Calculations on AlCl3 on the (0001) face of β-Si3N4 carrying 6.0 Si–H and 6.0 NH per square nanometre (molecular adsorption, coverage 0.67 nm⁻²) with ωB97M-V//r2SCAN+rVV10 (remark: not checked against measurements; counts from the monomer, though the vapour can be largely dimers) yield an E_ads (negative for stable adsorption) of -1.66 eV.
Calculations on Ta(CH3)* → Ta* + CH3* on the Si-terminated (10-12) surface of TaSi2 with harmonic transition-state theory on optB88-vdW//rev-vdW-DF2 (remark: the same calculation in rev-vdW-DF2 missed its lab check on barriers; an earlier saddle may be higher; no saddle, and the path may rise further) yield a log10 of the forward rate constant in s⁻¹ at 200 °C of 6.1, a log10 of the forward rate constant in s⁻¹ at 300 °C of 7.1, a log10 of the forward rate constant in s⁻¹ at 400 °C of 7.8 and a log10 of the reverse rate constant in s⁻¹ at 300 °C, per site at unit coverages of 13.1.
Calculations on the reaction SiH3* + H* → SiH2* + H2(g) (elimination from an adsorbed fragment; the group's H leaves with the other site's H) at the two atoms of one dimer (Ge-SiH3 and Ge-H) on otherwise H-covered Si(001)-2×1 (2.36 nm² cell) with RPBE//r2SCAN+rVV10 (remark: not checked against measurements; a spin crossing wasn't calculated; a structure isn't fully relaxed; its electronic state is in doubt; the path's product lies well above the lowest) yield an energy barrier of the reverse surface reaction, from adsorbed products of 0.11 eV.
Calculations on interstitial H at the Σ5 (310)[001] symmetric tilt grain boundary in fluorite NiSi2 (one solute atom per 0.92 nm²) with RPBE (remark: not checked against measurements) yield a segregation energy of the most favorable segregation site, with respect to an interstitial site in bulk NiSi2 (negative for binding) of -1.08 eV.
Calculations on an O atom (bonded to 1 In, 1 Ga and 2 Zn at 1.84 to 2.15 Å) in low-density a-InGaZnO4 model with ρ = 5.53 g·cm⁻³ (sample 3, generated by quenching, no defect introduced) with LAK on r2SCAN geometries (remark: such values missed their lab check; a learned potential made the glass; the sign means little, as η is near 1) yield a ¹⁷O C_Q of 2.55 MHz.
Calculations on the reaction Sb(CH3)3(g) → Sb(CH3)2* + CH3* (dissociative adsorption) at two neighbouring rebonded atoms at a step's foot (bare Si and bare Si) on otherwise H-terminated Si(001)-(2×1) with rebonded SB steps (4.73 nm² simulation cell) with transition-state theory on RPBE//r2SCAN+rVV10 (remark: r2SCAN+rVV10 missed its lab check on barriers) yield a log10 k_ads→TS (k in s⁻¹) at 800 °C of 6.3 and a log10 k_ads→TS (k in s⁻¹) at 1000 °C of 7.3.
With PBEsol + Landauer transport, we obtain for an S guest atom in an interstitial hole of the asymmetric 70° (10 -6 -4 1)/(8 -6 -2 -9) grain boundary of A3 (hcp) Ru (site 40 of 76, sorted from most to least stable with an ML potential, 0.99 solute atoms nm⁻²) (remark: the same calculation in r2SCAN missed its lab check on pure metals' clean boundaries) a solute contribution to the specific grain boundary resistance of 0.092 fΩ m², an area-specific resistance of 0.855 fΩ m², a mean electron reflectance with the (10 -6 -4 1) grain as the incident side of 54.6 %, a mean electron reflectance with the (8 -6 -2 -9) grain as the incident side of 60.1 % and a specific Landauer conductance (per unit area) of 0.6704 ×10¹⁵ S/m².
With RPBE//r2SCAN+rVV10, we obtain for the reaction O(surface) + F2(g) → 2 F(surface) + 1/2 O2(g) on α-quartz SiO2(0001) after exchange of 7.0 O/nm² for F at a F:O ratio of 2:1, starting from the bare siloxane termination (in-plane supercell area: 1.44 nm2) (remark: not checked against measurements; a rebuilt layer, which a real surface needn't reach) a mean differential reaction energy over the range from zero to this coverage of -4.26 eV.
With HSE06//r2SCAN+rVV10, we obtain for the removal of one surface atom as H2O(g) on initially bare anatase TiO2(101), after adsorbing 5.2 HBr per nm² (1.16 nm² cell) (remark: not checked against measurements; an upper bound) an E_removal (easiest site found, any ligands from the surface) of 1.40 eV.
With r2SCAN+rVV10, we obtain for the etch step *OH + *OH → *O + H2O(g) (H2O forming from OH and a neighbouring OH; once the site has reacted with 2 HBr) on bare monoclinic ZrO2(-111) (1.33 nm² cell) (remark: not checked against measurements; a better way to the gas may need less; a higher saddle may lie on the way; the initial surface may have a lower form; the saddle covers only a later part of the step) an overall barrier including desorption (largest rise from any state to a later one) of 2.58 eV.
With r2SCAN+rVV10, we obtain for substitutional Zr_Hf defect at the (010) 180° domain wall of Pca2_1 HfO2 (locally Pbca wall with tetragonal-mode reversal but no polar-layer shift, moving with O going through the metal plane, one q = 0 defect per 53 Å² of wall, located at (0, 0, 0) in the non-polar parent cell) (remark: not checked against measurements) a ΔE‡ of the domain-wall step through the defect, easier direction of 0.826 eV, a barrier to the wall stepping through the defect in the less favorable direction of 0.833 eV, a maximum cumulative energy rise as the domain wall passes the defect, easier direction of 0.833 eV, a largest overall uphill energy for the domain wall to get past the defect, harder of the two directions of 0.835 eV and a ΔE‡ for motion of the undefected domain wall, same area of wall of 0.826 eV.
With HSE06, we obtain for ZrCuGa in P63/mmc (remark: not checked against measurements; the lattice has imaginary phonons at 295 K in one or more functionals) a S_F, summed over both spins of 25.0 Å⁻², an average Fermi velocity of 5.12 ×10⁵ m/s and a N(E_F) of 0.610 states/(eV atom).
With PBEsol, we obtain for Sr2Rh5B4 in Fmmm (r2SCAN-relaxed structure, a < b < c) a Sharvin conductance per unit area through the (001) plane of 0.371 ×10¹⁵ S/m², a Sharvin conductance per unit area through the (100) plane of 0.409 ×10¹⁵ S/m², a Sharvin conductance per unit area through the (010) plane of 0.358 ×10¹⁵ S/m², a Sharvin conductance per unit area through the (110) plane of 0.406 ×10¹⁵ S/m², a Sharvin conductance per unit area through the (101) plane of 0.400 ×10¹⁵ S/m² and a Sharvin conductance per unit area through the (011) plane of 0.387 ×10¹⁵ S/m².
With r2SCAN+rVV10, we obtain for Ce-substituted ZrO2 (monoclinic, P21/c) with a Ce cation fraction of 12.5% (on a (111) polar-phase template at +2% epitaxial strain, in its own energetically favored orientation, one Zr28Ce4O64 quasirandom configuration) an average Bader charge per Ce atom of 2.40 e, an average Bader charge per Zr atom of 2.68 e and an average Bader charge per O atom of -1.32 e.
Calculations on an O atom (bonded to 2 Si at 1.61 to 1.62 Å with an angle of 140°; 6.2 Å into the amorphous SiO2 from the interface) in a stack of amorphous SiO2 film on a β-Ga2O3(010) substrate with PBEsol ΔSCF on HSE06 geometries (remark: atoms' shifts narrowly missed their lab check; one small model of the interface; includes this model's interface dipole) yield an E_B(O 1s) − mean E_B(O 1s, β-Ga2O3 interior) of 1.02 eV, an initial-state part of the O 1s shift (relative to the mean line inside the β-Ga2O3) of -0.52 eV and a final-state (screening) part of the O 1s shift (relative to the mean line inside the β-Ga2O3) of 1.54 eV.
With DD-r2SCAN, we obtain for As on Hf's site in monoclinic HfO2 in P21/c (net spin 1 μB at charge -4 and 0 μB at charge -5) (remark: it has rearranged away from the named sites; one charge is never the lowest (negative U); the host also self-traps holes; such values missed their lab check) an E_em for hole capture at q = -5 (vertical, if radiative) of 4.21 eV and a vertical photoionization energy for hole emission from charge state -4 of 6.00 eV.
Calculations on the H–Pb pair (neutral atoms, isolated) (most stable electronic state found, plus sign indicates excess positive charge on the Pb side) with scalar-relativistic r2SCAN yield a permanent dipole moment (PDM) at R = 0.7 Å of -0.34 D, a permanent dipole moment (PDM) at R = 0.8 Å of -0.47 D, a permanent dipole moment (PDM) at R = 0.9 Å of -1.47 D, a permanent dipole moment (PDM) at R = 1 Å of -1.48 D, a permanent dipole moment (PDM) at R = 1.1 Å of -1.35 D and a permanent dipole moment (PDM) at R = 1.2 Å of -1.12 D.
With r2SCAN, we obtain for an In atom (bonded to 6 O; 2.82 Å from the defect) at interstitial H (charge +1; as a hydroxyl; nearest metals Ga at 2.4 Å, In at 2.6 Å, In at 2.7 Å, In at 2.8 Å and In at 3.1 Å) in amorphous In-Ga-Zn oxide (In:Ga:Zn = 2:1:3) (remark: such values missed their lab check, which had only other elements; a learned potential made the glass) a ¹¹⁵In NQCC (C_Q) of 173 MHz and an electric field gradient asymmetry parameter of 0.59.
With ωB97M-V/SMD//B3LYP-D4, we obtain for the third intermediate in the aqueous cleavage of the Al-O bond of Al(OH)2(H2O)-OAl(OH)2(H2O) (a cluster model of Al2O3) by HO2⁻ (keeping its O-O bond) (3 further explicit waters, etchant at 1 mol/L, a path on which the metal first binds the new group; at this point: with the bond whole and a new group other than water on the metal) a WBI of the Al–O bond to the leaving group of 0.46, a charge of the central Al in Knizia's intrinsic atomic orbital scheme of 1.53 e and an IAO partial charge of the leaving oxygen atom of -0.93 e.
Calculations on a free-standing (100) slab, 0.77 nm thick, of nickel monosilicide (NiSi) in Pnma (12 atomic layers thick, terminated on each side by Si 0.87 Å above the next Ni plane before relaxation, ordered top-side N adsorption at 5.4×10¹⁴ atoms/cm²) with r2SCAN (remark: partly reconstructed from the ideal cut) yield a separation of atomic planes 1 and 2 from the top after relaxation of 1.289 Å, a separation of atomic planes 2 and 3 from the top after relaxation of 0.267 Å and a separation of atomic planes 3 and 4 from the top after relaxation of 0.822 Å.
Calculations on the gas-phase reaction Pt(CH2CHCH2)2 → PtH(CH2CHCH2) + CH2CCH2 with optB88-vdW//PBE0-D3(BJ) (remark: not checked against measurements) yield a ΔH_298K of reaction of 240.1 kJ mol⁻¹.
Calculations on the Pd–Re pair (neutral atoms, isolated) (lowest electronic state found, head-on collision, vs. center-of-mass energy) with scalar-relativistic ωB97M-V (remark: not checked against measurements; lacks spin-orbit coupling, which matters here) yield a minimum internuclear distance at a collision energy of 1 eV of 1.971 Å, a minimum internuclear distance at a collision energy of 3 eV of 1.861 Å, a minimum internuclear distance at a collision energy of 10 eV of 1.663 Å, a minimum internuclear distance at a collision energy of 30 eV of 1.432 Å and a minimum internuclear distance at a collision energy of 100 eV of 1.183 Å.
Calculations on Au6 cluster on freestanding monolayer MoS2 with one in 16 top S atoms missing (non-reacted adsorption configuration) with HSE06+D3(BJ)//r2SCAN+rVV10 (remark: the same calculation in r2SCAN+rVV10 missed its lab check; only one of the forms has an atom in the vacancy; the flat form isn't level) yield an energy of the heaped or upright form less the flat-lying form of -1.50 eV.
With r2SCAN, we obtain for V_O in disilicon dinitride oxide (Si2N2O) in Cmc21 (ground-state configuration in each charge state) (remark: the supercell may bias an open shell's anisotropy; not checked against measurements) a biaxial strain coefficient of the formation energy ((001) plane, tensile strain positive) in charge state -1, Fermi energy at the valence-band maximum of 140 meV/% and a first derivative of the defect formation energy with respect to tensile strain, [100] uniaxial stress, q = -1, Fermi level pinned at the top of the valence band of 122 meV/%.
With r2SCAN, we obtain for V_Al in Al3Lu in Pm-3m (remark: this method missed its lab check on diffusion in compounds) an effective defect formation energy in the stoichiometric compound at 300 °C of 1.31 eV.
Calculations on an ordered monolayer of the thiol C12H26S (R-SH → RS* + ½ H2, R = dodecyl) on clean Rh(111) single-crystal surface (1-molecule cell, 5.36 molecules/nm²) with rev-vdW-DF2 (remark: this kind of calculation missed its lab check; such tilts were far too large) yield a tilt angle of the tails relative to the surface normal of 1 degrees.
With HSE06 + Boltzmann transport with a constant relaxation time, we obtain for NiZnSb in F-43m (crystal structure from r2SCAN) (remark: the same calculation in r2SCAN missed its lab check on Hall coefficients for a constant mean free path) a normal Hall coefficient at 295 K (low field, negative for n-type conduction) of 1.36 ×10⁻¹⁰ m³/C.
Calculations on polar o-HfO2 with 6.25% of the cations replaced by Ca and 3.12% of the O sites left vacant as compensation ((111) layer strained biaxially by +2%, random alloy modelled by a single Hf30Ca2O62 SQS, no domain walls, long axis as 1 and polarization direction as 3, fluorite taken as the nonpolar reference) with r2SCAN+rVV10 (remark: not checked against measurements) yield an elastic stiffness C44 of 77 GPa, an elastic stiffness C55 of 59 GPa and an elastic stiffness C66 of 92 GPa.
Calculations on gaseous SbOBr2 (name: dibromooxoantimony) with ωB97X-D3(BJ) yield a charge on the Sb atom from Hirshfeld population analysis (HPA) of 0.48 e, a charge on the O atom from Hirshfeld population analysis (HPA) of -0.22 e, a per-atom Br Hirshfeld charge of -0.13 e, a net Hirshfeld spin population at the Sb site of 0.05, a net Hirshfeld spin population at the O site of 0.86 and an integrated spin density on each Br atom (Hirshfeld partitioning) of 0.04.
Calculations on (Zn, Ti)-codoped w-AlN with Zn on 8.33% and Ti on 8.33% of cation sites ((0001) film, ε_xx = ε_yy = -2%, single SQS cell (Al40Zn4Ti4N48), single ferroelectric domain) with PBEsol (remark: not checked against measurements) yield an e33 of 1.36 C/m2, an e31 of -0.74 C/m2, an e15 of -0.43 C/m2 and an e31,f piezoelectric coefficient of a substrate-clamped film of -1.19 C/m2.
With r2SCAN+rVV10, we obtain for a free-standing (0001) film of 6 cation layers cut from wurtzite (P63mc) AlN (2×2 cell, with 4 × (Cl⁻ added on the positive face and H⁺ added on the negative face) per 33 Å² cell) (remark: not checked against measurements) an average Bader charge per cation in cation layer 1 from the P+ surface of 2.44 e, an average Bader charge per cation in cation layer 2 from the P+ surface of 2.41 e, an average Bader charge per cation in cation layer 3 from the P+ surface of 2.41 e, an average Bader charge per cation in cation layer 4 from the P+ surface of 2.41 e, an average Bader charge per cation in cation layer 5 from the P+ surface of 2.41 e and an average Bader charge per cation in cation layer 6 from the P+ surface of 2.41 e.
With LAK on r2SCAN geometries, we obtain for a Ga atom (neighbours O at 1.81, 1.84 and 1.92 Å; H at 1.57 Å; nearest metal Zn at 2.94 Å; 1.57 Å from the defect) at an O vacancy holding one H (charge -1; as H on metal; the missing O was bonded to 2 Ga and 1 Zn; nearest metals Ga at 1.4 Å, Zn at 1.5 Å, Ga at 2.1 Å, Zn at 3.1 Å and Ga at 3.3 Å) in amorphous Ga-Zn mixed oxide with a molar Ga-to-Zn ratio of 2:1 (remark: such values missed their lab check; a learned potential made the glass; metals trap two of the electrons, and in HSE06 such forms are almost never as stable as charge +1) a ⁷¹Ga quadrupolar coupling constant C_Q of -22.7 MHz and an electric field gradient asymmetry parameter of 0.69.